Calculated properties

Hf2Si3 in I-4m2 by r2SCAN+rVV10 → formation energy -0.70 eV/atom
Ba2Ni2Cu in R-3m by r2SCAN meta-GGA → density 5.29 g/cm³, energy above competing phases 5 meV/atom, states at Fermi level 0.58 per eV per atom
Ca3Sb2 in P-3m1 by HSE06 hybrid DFT → formation energy -1.12 eV/atom; vs expt.: formation enthalpy -728 kJ/mol, or -1.51 eV/atom (La2O3 type (D5_2), 298 K)
DyInI3Br in P21/c by HSE06 hybrid DFT (remark: 4f levels left out) → calculated band gap 3.38 eV